{"compound": "bare MgO(100)", "system": "C atom (bonded to 3 H and In; one of 3 alike) of intact adsorbed InMe3, coverage 0.71 per nm²", "method": "PBEsol ΔSCF on r²SCAN+rVV10 geometries", "remark": "its lab check passed, but had no case like this", "C 1s core-level binding energy (CLBE, from the surface's pre-adsorption vacuum level, aligned to one measured peak) [eV]": 288.09}
{"compound": "gas-phase ion-pair formation e⁻ + InH2(tBu) → InH2⁻ + tBu⁺ + e⁻", "method": "ωB97M-V//ωB97X-D3(BJ)", "remark": "not checked against measurements", "Eth (thermochemical, 0 K) [eV]": 7.46}
{"compound": "amorphous InGaZnO4 of low density (5.53 g/cm³)", "system": "O atom (bonded to 1 Ga and 3 Zn; 3.64 Å from the defect) at an O vacancy holding one H (charge +1; as H on metal; the missing O was bonded to 1 Ga and 2 Zn; nearest metals Zn at 2.1 Å, Ga at 2.2 Å, Zn at 2.5 Å, Zn at 3.3 Å and Ga at 3.8 Å)", "method": "LAK on r²SCAN geometries", "remark": "such values missed their lab check; a learned potential made the glass; includes a lasting rearrangement of the glass", "¹⁷O quadrupole coupling C_Q (eQV_zz/h) [MHz]": 1.90}
{"compound": "MoOCl4* on Zn-precovered Mo(110), 14.3 Zn nm⁻²", "system": "1.12 nm² cell", "method": "rev-vdW-DF2", "remark": "this method missed its lab check on clean surfaces; an adsorbed state may be short-lived; it may split as it lands; it binds differently on the clean surface", "change in adsorption energy relative to the clean surface (positive = weaker binding) [eV]": 3.59}
{"compound": "bare, unpassivated (110) NiAl", "system": "C atom (bonded to 3 H and Zn; one of 2 alike) of intact adsorbed ZnMe2, coverage 1.08 per nm²", "method": "r²SCAN ΔSCF on r²SCAN+rVV10 geometries", "remark": "its lab check passed, but had no case like this; at best metastable, as a reacted form is lower", "carbon 1s electron binding energy below the Fermi level after calibration against a single experimental peak [eV]": 282.76}
{"compound": "bare Pnma-NiSi(010) (shortest cell edge along b)", "system": "surface Ni atom (bonded to 6 Si, and to Ru of the adsorbate; 1.5 Å below the adsorbate-free surface's top heavy atom) beside reacted RuO4 (split into O3Ru (on Ni and Si) and O (on Si)), coverage 0.89 per nm²", "method": "r²SCAN ΔSCF on r²SCAN+rVV10 geometries", "remark": "its lab check passed, but had no case like this; the thin slab distorts; the surface is metastable, as it has a lower form; its calibration, in a metal, may not carry over; other products may be lower", "nickel 2p3/2 electron binding energy below the Fermi level after calibration against a single experimental peak [eV]": 853.48}
{"compound": "vacancy-compensated Y-doped Pca2₁ ZrO2, Y on 6.25% of cation sites and vacancies on 1.56% of O sites", "system": "(001) film at +1% biaxial strain, one quasi-random Zr30Y2O63 cell", "method": "r2SCAN meta-GGA", "remark": "not checked against measurements", "unit-cell edge length a [Å]": 5.349, "lattice constant b [Å]": 5.138, "unit-cell edge c [Å]": 5.096}
{"compound": "Co(CH2CHCH)(ads) on CoSi(100) with Co/Si termination", "method": "optB88-vdW//rev-vdW-DF2", "remark": "the same calculation in rev-vdW-DF2 missed its lab check", "formation energy referenced to solid Co and gas-phase CH4 and H2 [eV]": 3.08}
{"compound": "CuAu-type In0.5Ga0.5As", "system": "oxygen substitutional on arsenic (O_As), an ordered alloy, in its lowest form at each charge", "method": "r2SCAN meta-GGA", "remark": "not checked against measurements", "lowest principal value of the elastic dipole tensor for q = +1, EF = E_VBM (positive = expansive) [eV]": -10.0, "intermediate principal double-force moment of the defect (elastic dipole, positive = expansive), charge +1, Fermi level at the top of the valence band [eV]": -7.5, "P1 in the +1 charge state for EF = Ev (elastic dipole principal values ordered P1 ≥ P2 ≥ P3, positive for dilatation of the crystal) [eV]": 3.4}
{"compound": "reaction FeO(g) → Fe(g) + O(g)", "method": "PBE0-D3(BJ)//ωB97X-D3(BJ)", "remark": "not checked against measurements", "BDE(0 K) [eV]": 4.13}
{"compound": "gaseous SnMe3(CH2SiMe3)", "system": "name: trimethyl(trimethylsilylmethyl)tin", "method": "B2GP-PLYP-D3(BJ)//ωB97X-D3(BJ)", "remark": "not checked against measurements", "IE_v [eV]": 9.02, "adiabatic IP [eV]": 8.24}
{"compound": "Si2N2O", "space_group": "Cmc21", "system": "hydrogen interstitial (H_i), charge 0, spin 1/2, about Cs symmetry, nucleus: O with 2 Si at 1.62 Å, 2.44 Å from the atom with the most spin", "method": "HSE06 hybrid DFT", "remark": "this charge is never the stable one", "p-projected spin magnetization within the atom's PAW sphere [electrons]": 0.015}
{"compound": "the reaction CNH* → NH* + C* on Al-terminated γ-TiAl(110)", "method": "optB88-vdW//rev-vdW-DF2", "remark": "not checked against measurements", "reaction energy with each species adsorbed separately [eV]": -1.07}
{"compound": "α-cristobalite SiO2(101) with 4.9 Si-CH3 per nm²", "system": "C atom (in CO2; bonded to 2 O, and to C of the surface) of reacted CO2 (turned into C2H3O2 (with CH3 from the slab, on Si)), coverage 0.61 per nm²", "method": "r²SCAN+rVV10", "remark": "other products may be lower", "smallest bond length d(C–O) [Å]": 1.20, "longest C-O bond distance [Å]": 1.36, "bond length from adsorbate C to surface C [Å]": 1.50, "height above the topmost non-hydrogen atom of the adsorbate-free surface [Å]": 0.3}
{"compound": "clean Al(111) surface", "system": "O atom (bonded to C) of intact adsorbed CO, coverage 0.91 per nm²", "method": "r²SCAN on r²SCAN+rVV10 geometries", "net Bader charge of the oxygen atom in the ground state [e]": -1.11, "final-state partial charge on O from Bader analysis, including the charge of the core hole [e]": -0.73, "ΔN_Bader of the adsorbate (core-hole state minus ground state, overestimates charge transfer)": 1.11}
{"compound": "ZrB2", "space_group": "P6/mmm", "system": "Ru on Zr's site, rich limits set by the pure elements or spontaneous vacancies, ignoring other compounds", "method": "PBEsol on r²SCAN geometries", "remark": "not checked against measurements; may not be converged with the cell's size", "Ru impurity formation energy in the Zr-rich limit, referenced to bulk Ru [eV]": 4.54, "Ru impurity formation energy in the B-rich limit, referenced to bulk Ru [eV]": 1.29}